Relaxed structures from a DFT study of Ti(C5Me5)(OMe)3 adsorbed on bare C54-TiSi2(001)

They can include metastable forms and reference structures, such as a clean host or a free molecule. Learned potentials proposed many of the starting structures, and made any amorphous part.

A slab (C13H24O3Si64Ti33), relaxed in r2SCAN+rVV10 with the first 48 atoms held:
137
Lattice="12.5473 0 0 -1.763 12.492 0 0 0 30" pbc="T T F"
Si 4.962 0.254 5
Ti 2.242 0.781 5
Si 12.07 1.307 5
Si 9.447 1.816 5
Ti 6.727 2.342 5
Si 4.008 2.869 5
Si 1.384 3.377 5
Ti 11.212 3.904 5
Si 8.493 4.43 5
Si 5.869 4.939 5
Ti 3.15 5.465 5
Si 0.43 5.992 5
Si 10.354 6.5 5
Ti 7.635 7.027 5
Si 4.915 7.553 5
Si 2.292 8.062 5
Ti -0.428 8.588 5
Si 9.4 9.115 5
Si 6.776 9.623 5
Ti 4.057 10.15 5
Si 1.337 10.676 5
Si -1.286 11.184 5
Ti 8.542 11.711 5
Si 5.822 12.238 5
Ti 0 0 7.127
Si 9.828 0.527 7.127
Si 7.204 1.035 7.127
Ti 4.485 1.562 7.127
Si 1.765 2.088 7.127
Si 11.689 2.596 7.127
Ti 8.97 3.123 7.127
Si 6.25 3.65 7.127
Si 3.627 4.158 7.127
Ti 0.907 4.684 7.127
Si 10.735 5.211 7.127
Si 8.112 5.719 7.127
Ti 5.392 6.246 7.127
Si 2.673 6.773 7.127
Si 0.049 7.281 7.127
Ti 9.877 7.808 7.127
Si 7.157 8.334 7.127
Si 4.534 8.842 7.127
Ti 1.815 9.369 7.127
Si -0.905 9.896 7.127
Si 9.019 10.404 7.127
Ti 6.299 10.931 7.127
Si 3.58 11.457 7.127
Si 0.956 11.965 7.127
Si 9.877 4.182 9.248
Ti 8.076 9.373 9.248
Si 9.874 11.428 9.246
Ti 4.521 12.489 9.246
Si 3.553 0.546 9.26
Si 0.912 1.062 9.287
Ti 10.744 1.561 9.323
Si 8.056 2.063 9.254
Si 5.421 2.544 9.302
Ti 2.696 3.131 9.298
Si -0.022 3.662 9.325
Ti 7.179 4.687 9.346
Si 4.478 5.183 9.254
Si 1.843 5.695 9.348
Ti 11.661 6.25 9.279
Si 8.938 6.83 9.292
Si 6.3 7.315 9.253
Ti 3.613 7.808 9.313
Si 0.905 8.296 9.28
Si 10.814 8.829 9.255
Si 5.352 9.937 9.282
Si 2.732 10.419 9.265
Ti 0.026 10.931 9.309
Si 7.241 11.922 9.283
Si 11.249 0.052 11.344
Si 3.256 1.771 11.339
Si 10.187 3.049 11.338
Si 4.151 6.341 11.331
Si 11.077 7.604 11.335
Ti 8.575 0.734 11.377
Si 7.666 3.156 11.398
Ti 5.043 3.898 11.418
Si -0.472 4.921 11.412
Ti 9.347 5.489 11.392
Si 6.705 6.226 11.386
Ti 5.787 8.641 11.387
Si 3.092 9.272 11.382
Si 0.534 9.497 11.366
Ti 10.389 10.133 11.392
Ti 2.212 11.729 11.396
Si -0.489 12.361 11.393
Si 5.867 1.17 11.475
Si 2.308 4.393 11.526
Si 8.502 8.184 11.477
Si 7.674 10.567 11.462
Si 4.927 11.285 11.452
Ti 0.438 2.38 11.556
Ti 1.345 6.976 11.565
O 0.275 2.673 13.473
H 4.617 3.013 13.472
H 4.917 4.824 13.487
O 1.191 6.72 13.495
H 10.311 5.789 13.587
H 11.136 1.512 13.79
Ti 1.008 4.629 13.894
H 2.284 1.319 14.085
C 4.619 3.937 14.073
H 3.814 6.895 14.094
H -0.525 7.698 14.14
H 0.973 8.658 14.169
H 10.018 4.176 14.315
C 0.55 7.664 14.344
C 11.961 1.965 14.351
C 10.522 5.14 14.477
C 3.296 4.153 14.73
O -0.668 4.995 14.681
H -0.03 1.165 14.848
H 5.414 3.804 14.816
H 3.756 1.418 15.044
C 2.689 1.659 15.044
H 11.551 2.645 15.096
C 3.616 6.677 15.148
C 2.481 3.118 15.269
C 2.892 5.386 15.319
H 10.048 5.639 15.332
H 0.694 7.386 15.382
H 3.056 7.52 15.552
H 4.584 6.644 15.661
H 2.219 1.068 15.831
C 1.566 3.717 16.17
C 1.828 5.11 16.211
H 0.532 1.985 16.936
H -0.389 3.491 17.027
H 0.094 6.089 17.028
C 0.612 3.056 17.105
C 1.172 6.014 17.2
H 1.598 7.016 17.194
H 0.943 3.206 18.138
H 1.306 5.612 18.209
